TiPt<sub>2</sub>Al (space group P4/mmm, #123), biaxial ε<sub>∥</sub> = -3%, (001) plane | optB88-vdW | computed band gap: 0.00 eV
Mg5TeSe4 (space group Immm), -1% biaxial strain in the (100) plane | HSE06 | computed band gap: 1.72 eV
Rb<sub>3</sub>Cs<sub>3</sub>Cd<sub>6</sub>AsP<sub>5</sub> (space group P31m, #157), uniaxial strain ∥ [1-100]: -0.75% | PBEsol | computed band gap: 0.17 eV
CrPd3 (space group I4/mmm) | WC | computed band gap: 0.00 eV